DFT results

According to HSE06 (partly with r2SCAN force constants) + T-matrix and Boltzmann transport, a Ni interstitial defect in 3C-SiC (defect charge +1, spin moment 1 μ_B, 1×10²⁰ defects per cm³, phonon-electron scattering not included) (remark: the same calculation in r2SCAN missed its lab check on dopants that give free carriers; the defect's scattering is probably a little low; leaves out scattering by the defect's spin or reorientation; may not be converged in the phonon mesh) has a reduction in lattice thermal conductivity at 300 K of 60 % and an extra thermal resistivity at T = 300 K of 2.8 m K/kW.